RuOF<sub>4</sub>/Ru(0001) adsorption system by detailed balance with unit sticking on RPBE//rev-vdW-DF2 (remark: the same calculation in rev-vdW-DF2 missed its lab check on binding energies) → log10 k<sub>des</sub>(200 °C) in s⁻¹ -13.8, log10 k<sub>des</sub>(300 °C) in s⁻¹ -8.4, log10 k<sub>des</sub>(400 °C) in s⁻¹ -4.6
SiH<sub>3</sub>Br/Mo(111) adsorption system by detailed balance with unit sticking on rev-vdW-DF2 (remark: this method missed its lab check on binding energies) → log10 k<sub>des</sub>(200 °C) in s⁻¹ -6.2, log10 k<sub>des</sub>(300 °C) in s⁻¹ -2.3, log10 k<sub>des</sub>(400 °C) in s⁻¹ 0.3